Computed values

Formula	System	Method	Remark	Onset of the O K-edge absorption (where the cross-section reaches 0.25 Mb) [eV]	Centroid of the O K-edge absorption (over 528 to 548 eV) [eV]	Peak energy of the O K-edge absorption (1st of 5 peaks) [eV]	Peak energy of the O K-edge absorption (2nd of 5 peaks) [eV]	Peak energy of the O K-edge absorption (3rd of 5 peaks) [eV]	Peak energy of the O K-edge absorption (4th of 5 peaks) [eV]
amorphous form of InGaZnO4	O atom (neighbours Zn at 2.02 Å (which has 4 O), In at 2.13 Å (5 O), In at 2.14 Å (6 O), In at 2.27 Å (6 O)), pristine, quenched model 2, 1 eV broadening, energies calibrated against the measured ZnO peak	LAK with a full core hole on r2SCAN geometries	such values missed their lab check; a learned potential made the glass	531.80	538.26	533.2	535.3	537.1	542.5